Compound & System & Functional & Remark & Mean energy of the second-lowest Zr d level in the conduction band above the valence band edge [eV] & Bottom of the second Zr d level from the bottom in the conduction band, referenced to the valence band maximum [eV] & Upper edge of the second-lowest zirconium d level in the conduction band above the valence-band maximum [eV] & Fractional occupation of the second-lowest Zr d level in the CB [%] & Zr projection of the second-lowest Zr d-like band in the CB [%] \\
\hline
MgZnO$_2$ (space group 26, Pmc2₁) with an Zr concentration of 6.6×10²⁰ cm⁻³ on Mg sites (3.12% of them) & ordered alloy, periodic array of neutral dopants, at the undoped r2SCAN lattice, no spin-orbit coupling & TASK on r2SCAN geometries & not checked against measurements & 6.33 & 6.04 & 7.07 & 0.0 & 43 \\